First-principles data

L12 TiPt3, Zn(Ti) center, 1 in 8; PET-OMat-S (machine-learned potential); substitution energy 1.12 eV
trigonal niobium(II) sulfide [P3m1], Co(Nb) center, 1 in 18; DFT (PBEsol); substitution energy 1.07 eV
tetragonal KTaN2 [I-42d], O(N) center, 1 in 16; r²SCAN+rVV10; substitution energy -1.13 eV
Ti3Pd4Ag [Pmma], Au substituting for Pd (site 2 of 2), 1 in 16; r²SCAN+D3(BJ)-ATM (remark: doubtful: it includes the strain energy of another functional's geometry); substitution energy 0.29 eV